Crystal, Case, Theory, Remark, Result
interstitial H near the interface of nitrided SiO2 on the polar faces of 4H-SiC, "1.1 Å into the amorphous SiO2 from interface 1, the Si face, (0001), of 4H-SiC against nitrided SiO2, bonded to 1 C at charge +2, bonded to 1 Si at charge -1", HSE06, one site in one model; this method missed its lab check, "disproportionation energy U_eff for 2 D^q → D^(q+1) + D^(q−1), q = 0 0.34 eV"
t-phase Hf0.5Zr0.5O2 (space group P42/nmc) with 9.38 cation% Si, "fully relaxed Zr15Hf14Si3O64 supercell, one special quasi-random structure", r2SCAN+rVV10, "the tetragonal cell is distorted, and is tetragonal only on average", mean Bader charge on Si atoms 3.31 e; mean Bader charge on Hf atoms 2.74 e; mean Bader charge on Zr atoms 2.70 e; mean Bader charge on O atoms -1.39 e